First-principles data

At the HSE06 hybrid DFT level, a normal Ge–Ge bond carrying 2 additional H atoms close to the interface of Ge(001) with nitrided GeO₂ (1.1 Å into the Ge from interface 2) (remark: one site in one model; not checked against measurements) shows a binding energy (positive if bound) relative to 2 separate atoms of interstitial H 7.2 Å into the Ge (Fermi level at mid-gap of Ge) of 2.53 eV and a binding energy (positive if bound) relative to 2 separate atoms of interstitial H 7.2 Å into the Ge (Fermi level at the CBM of Ge) of 1.92 eV.